First-principles data

transition-state theory on rev-vdW-DF2//r2SCAN+rVV10 predicts that the reaction O-H* + Mo(NMe2)4 → O-Mo(NMe2)3* + HNMe2 (Mo(NMe2)4 = tetrakis(dimethylamido)molybdenum) at a full inhibitor layer of aniline (bound by aniline + OH* → C6H6N* + H2O; 4.5 per nm²) on amorphous Al2O3 surface with an OH density of 7.2 nm⁻² (10 Pa gas pressure, 1.11 nm² cell) (remark: not checked against measurements; from a constrained structure, not a true saddle; its electronic state is in doubt; one patch of a glass that a learned potential made; other bonds change too; the final products' energy is unknown; the slab has a lower form; with estimated vibrations) has a base-10 logarithm of the per-site net rate in s⁻¹ at 150 °C, assuming no competing reactions of -134.1, a base-10 logarithm of the per-site net rate in s⁻¹ at 250 °C, assuming no competing reactions of -109.5 and a base-10 logarithm of the per-site net rate in s⁻¹ at 350 °C, assuming no competing reactions of -92.8. transition-state theory on r2SCAN+rVV10 gives the reaction O-[C4H12NSi]* + Hf(OtBu)4 → O-Hf(OtBu)3* + [C4H12NSi]OtBu (Hf(OtBu)4 = tetrakis(tert-butoxo)hafnium) at a full inhibitor layer of bis(dimethylamino)dimethylsilane (bound by SiMe2(NMe2)2 + H* → SiC4H12N* + C2H7N; 2.1 per nm²) on amorphous SiO2 surface with an OH density of 4.1 nm⁻² (10 Pa gas pressure, 1.45 nm² cell) (remark: not checked against measurements; crowded by its periodic images; one patch of a glass that a learned potential made; the slab has a lower form; with estimated vibrations) a base-10 logarithm of the per-site net rate in s⁻¹ at 150 °C, assuming no competing reactions of -31.0, a base-10 logarithm of the per-site net rate in s⁻¹ at 250 °C, assuming no competing reactions of -26.3 and a base-10 logarithm of the per-site net rate in s⁻¹ at 350 °C, assuming no competing reactions of -23.0. transition-state theory on r2SCAN+rVV10 predicts that the reaction [C2H3O2]* + Ru(cymene)(chd) → [C2H3O2]Ru(cymene)* + chd (Ru(cymene)(chd) = (1,3-cyclohexadiene)(p-cymene)ruthenium) at a full inhibitor layer of acetic acid (bound by AcOH + NH2* → C2H3O2* + NH3; 4.3 per nm²), less one molecule per cell, on amorphous Si3N4 with 4.3 NH2 and 4.3 NH per nm² (1.16 nm² cell, gas at 10 Pa) (remark: not checked against measurements; from a constrained structure, not a true saddle; its edge-sharing tetrahedra may be unusually reactive; one patch of a glass that a learned potential made; the slab has a lower form; the true top may be higher; with estimated vibrations) has a base-10 logarithm of the per-site net rate in s⁻¹ at 150 °C, assuming no competing reactions of -28.1, a base-10 logarithm of the per-site net rate in s⁻¹ at 250 °C, assuming no competing reactions of -22.9 and a base-10 logarithm of the per-site net rate in s⁻¹ at 350 °C, assuming no competing reactions of -19.3. transition-state theory on r2SCAN+rVV10 gives the reaction OH* + BuNH2 → C4H10N* + H2O (BuNH2 = butylamine) on amorphous HfO2 surface with an OH density of 6.7 nm⁻² (10 Pa gas pressure, 1.19 nm² cell) (remark: this method missed its lab check on sticking probabilities; one patch of a glass that a learned potential made) a base-10 logarithm of the per-site net rate in s⁻¹ at 150 °C, assuming no competing reactions of -5.6, a base-10 logarithm of the per-site net rate in s⁻¹ at 250 °C, assuming no competing reactions of -1.9, a base-10 logarithm of the per-site net rate in s⁻¹ at 350 °C, assuming no competing reactions of -1.0 and a base-10 logarithm of the per-site net rate in s⁻¹ at 450 °C, assuming no competing reactions of -0.5. transition-state theory on r2SCAN+rVV10 predicts that the reaction Mo(CO)6 → Mo(CO)6* (between the inhibitors) at a full inhibitor layer of bis(dimethylamino)dimethylsilane (bound by SiMe2(NMe2)2 → SiC4H12N* + C2H6N*; 1.3 per nm²) on bare W(110) surface (10 Pa gas pressure, 1.48 nm² cell) (remark: not checked against measurements; from a constrained structure, not a true saddle; the inhibitors move aside, over an unknown barrier; the top may be a constrained point on the way into the layer; with estimated vibrations) has a base-10 logarithm of the per-site net rate in s⁻¹ at 150 °C, assuming no competing reactions of 1.2, a base-10 logarithm of the per-site net rate in s⁻¹ at 250 °C, assuming no competing reactions of 0.5 and a base-10 logarithm of the per-site net rate in s⁻¹ at 350 °C, assuming no competing reactions of 0.1. transition-state theory on optB88-vdW//r2SCAN+rVV10 gives the reaction Ru(tmm)(CO)3 → Ru(tmm)(CO)2* + CO* (Ru(tmm)(CO)3 = tricarbonyl(trimethylenemethane)ruthenium) at a full inhibitor layer of 1-hexyne (bound by BuCCH → C6H9* + ½ H2; 6.3 per nm²), less one molecule per cell, on bare Ru(0001) surface (10 Pa gas pressure, 1.57 nm² cell) (remark: not checked against measurements; from a constrained structure, not a true saddle; other bonds change too; the final products' energy is unknown; the top may be a constrained point on the way into the layer; with estimated vibrations) a base-10 logarithm of the per-site net rate in s⁻¹ at 150 °C, assuming no competing reactions of -41.4, a base-10 logarithm of the per-site net rate in s⁻¹ at 250 °C, assuming no competing reactions of -33.8 and a base-10 logarithm of the per-site net rate in s⁻¹ at 350 °C, assuming no competing reactions of -28.5.